DFT-LDA run on Pd5Pt7Al4 (Amm2) finished: density of states within about 0.4 eV of the Fermi level = 0.575 states/eV per atom